Ba3Mg4Sr (Im-3m) by vdW-DF3-opt2 -> ΔHf -0.09 eV atom⁻¹
GaAl6N4As3 (R3m) by LDA -> ΔHf -0.63 eV atom⁻¹
Ba4Tl3InBi3As (Cm) by MACE-MPA-0+D3(BJ) (machine-learned potential) -> ΔHf -0.59 eV atom⁻¹
Al5As4B2Sb3 (R3m) by r2SCAN+D4 (remark: doubtful: it includes the strain energy of another functional's geometry) -> ΔHf -0.09 eV atom⁻¹
CoPt (R-3m) by PET-OMat-S (machine-learned potential) -> ΔHf -0.01 eV atom⁻¹ [experiment: CoPt (P4/mmm): formation enthalpy = -26.8 kJ/mol, or -0.139 eV/atom (ordered)]
I6InNa2Sb (R3) by HSE06 -> ΔHf -0.88 eV atom⁻¹
MoNb2Ru (Fm-3m) by LDA -> ΔHf -0.23 eV atom⁻¹
AgCs2LiO4Th (Cm) by r2SCAN -> ΔHf -2.15 eV atom⁻¹
HfMn3Ti2V6 (Immm) by AM05 (remark: doubtful: it includes the strain energy of another functional's geometry) -> ΔHf -0.12 eV atom⁻¹
Nb2Pd (P4/nmm) by rev-vdW-DF2 -> ΔHf -0.22 eV atom⁻¹
beryllium hydride (I-42d) by RPA@r2SCAN -> ΔHf -0.12 eV atom⁻¹ [experiment: BeH2 (amorphous): formation enthalpy = -19 kJ/mol]
CClLaN2 (P21/m) by r2SCAN+rVV10 -> ΔHf -1.54 eV atom⁻¹
Cu2Ge4Sb5As (Cm) by PBEsol -> ΔHf 0.09 eV atom⁻¹
AlO6RuSr2 (Fm-3m) by LDA (remark: not the ground state; doubtful: it includes the strain energy of another functional's geometry) -> ΔHf -2.71 eV atom⁻¹
Mg2SnGeS6 (R3) by r2SCAN -> ΔHf -0.85 eV atom⁻¹
GeNbSi7W3 (P4mm) by rVV10 -> ΔHf -0.19 eV atom⁻¹